First-principles data

diamond-cubic Ge [Fd-3m], Pt on Ge's site, at the measured lattice, charge -1, spin 1/2, about Cs symmetry, nucleus: Ge with 4 Ge at 2.45 to 2.49 Å, 3.85 Å from the atom with the most spin, mean of 2 alike by r2SCAN on HSE06 geometries (remark: sensitive to the k-mesh; rough, as it's sensitive to the k-mesh; the isotropic part lacks core polarization) => a_iso(⁷³Ge) -12.5 MHz, ⁷³Ge axial hyperfine parameter b (defined by A∥ = a + 2b) -1.08 MHz